Calculated properties

formula  symmetry  functional  minimum atomic pair distance r_min [Å]
K2IrO4  C2/m  r2SCAN meta-GGA  1.824
Zr5NbC6  C2/m  r2SCAN meta-GGA  2.290
Ti₇Mn₂  C2/m, monoclinic  r2SCAN meta-GGA  2.468
Mg7Zn2Al2  C2/m  r2SCAN meta-GGA  2.711
Nb₃Ni₅Sb₅  C2, monoclinic  r2SCAN meta-GGA  2.426
NdO₂  C2/m, monoclinic  DFT (PBEsol)  1.472
Na₂HgF₄  C2/m, monoclinic  r2SCAN meta-GGA  2.153
CuIrS₂  P2/m, monoclinic  HSE06 hybrid DFT  2.194